Task: estimate the HSE06-D3(BJ)//r²SCAN+rVV10 with a ωB97M-V cluster correction result for the etch step H(g) → H (on the site's neighbour Ge), with the surface's Ge-Ge parted (the first reaction of H• near the Ge-Ge back bond of (*Ge)(*Si)GeH2; once the site has reacted with 1 H2) on H-terminated Si₀.₅Ge₀.₅(100)-(2×1) with one H per dimer atom (near the site: one Ge that starts bonded to Si at 2.39, Ge at 2.43, Ge at 2.44 and Ge at 2.45 Å, 1.22 nm² cell) (remark: not checked against measurements; one random arrangement of the alloy).
Answer: E_rxn (product minus isolated reactants) -0.86 eV

Task: estimate the r²SCAN result for a Ga atom (bonded to 4 O; 3.52 Å from the defect) at an O vacancy holding two H (charge +2; as one H on metal and a hydroxyl; the missing O was bonded to 2 In and 2 Ga; nearest metals Ga at 1.8 Å, In at 2.4 Å, Ga at 2.4 Å, In at 2.4 Å and Ga at 3.4 Å) in indium gallium oxide (amorphous, 3 In per 1 Ga) (remark: such values missed their lab check; a learned potential made the glass).
Answer: C_Q (e²qQ/h) of ⁷¹Ga 21.7 MHz and electric-field-gradient (EFG) asymmetry η 0.52

Task: estimate the r²SCAN result for an H atom (of a hydroxyl; nearest O at 0.989 and 1.72 Å; its O has Zn at 2.04 Å (which has 4 O), Zn at 2.06 Å (4 O), In at 2.47 Å (6 O)) at interstitial H (charge +1; as a hydroxyl; nearest metals Zn at 2.4 Å, Zn at 2.4 Å, Zn at 2.5 Å, In at 2.7 Å and Zn at 2.7 Å) in amorphous In-Zn oxide (In:Zn = 1:5) (remark: such values missed their lab check, which had only other elements; a learned potential made the glass).
Answer: ²H quadrupole coupling constant C_Q 0.216 MHz and electric-field-gradient (EFG) asymmetry η 0.05

Q: What does RPBE//rev-vdW-DF2 give for MoHCp(CO)3 adsorbed on Mo(110) precovered with 11.4 H per nm² (1.75 nm² of surface per periodic cell) (remark: the same calculation in rev-vdW-DF2 missed its lab check on clean surfaces; it may split as it lands; an adsorbed state may be short-lived)?
A: The shift in adsorption energy vs. the clean surface (positive if weaker) is 1.18 eV.

Task: estimate the HSE result for interstitial fluorine adjacent to substitutional lithium on the zinc site in IGZO (InGaZnO₄) (#10) (Ga and Zn ordered in rows, charge -1, spin 1/2, about C1 symmetry, nucleus: O with 2 Ga at 1.82 to 2.14 Å and 1 Zn at 2.12 Å, with the most spin).
Answer: spin-up minus spin-down p occupation in the atom's PAW sphere 0.593 electrons

Q: What does r²SCAN give for Re on Al's site in PtAl2 (Fm-3m) (rich limits set by the pure elements or spontaneous vacancies, ignoring other compounds) (remark: not checked against measurements)?
A: The defect formation energy of dissolved Re, Pt-rich chemical potentials, bulk Re reference is 1.37 eV and the defect formation energy of dissolved Re, Al-rich chemical potentials, bulk Re reference is 2.82 eV.

Q: What does r²SCAN+rVV10 give for Gd-doped polar orthorhombic HfO₂ (Pca2₁) with Gd on 6.25% of cation sites and charge-compensating vacancies on 1.56% of O sites (biaxially strained (-2%) (111) film, single Hf₃₀Gd₂O₆₃ SQS, coherent polarization reversal by exchange of the polar and nonpolar spacer layers)?
A: The mean displacement of the anion sublattice relative to the cation sublattice is 0.568 Å and the average dynamical charge per anion along the switching path is -1.95 e.

Task: estimate the ωB97M-V//ωB97X-D3(BJ) result for the vapor-phase addition of CH₃OH to the tungsten complex W((CH₃)₃CN)2(N(CH₃)₂)2 to form W((CH₃)₃CNH)((CH₃)₃CN)(N(CH₃)₂)2(CH₃O) (remark: not checked against measurements).
Answer: enthalpy of reaction at 298 K -60.1 kJ mol⁻¹, Gibbs free energy of reaction at 100 °C and 1 bar 17.2 kJ mol⁻¹, Gibbs free energy of reaction at 200 °C and 1 bar 36.7 kJ mol⁻¹, Gibbs free energy of reaction at 300 °C and 1 bar 55.7 kJ mol⁻¹ and Gibbs free energy of reaction at 400 °C and 1 bar 74.4 kJ mol⁻¹